DFT results

We ran hybrid DFT (HSE06) on Ag$_2$Br$_2$SSr$_2$Te in Imma, orthorhombic (remark: doubtful: the cell and its end members may not have kept one structure) and found that its ΔH$_{mix}$ relative to SrAgTeBr (P4/nmm) and SrAgSBr (P4/nmm) is 11.46 meV/atom.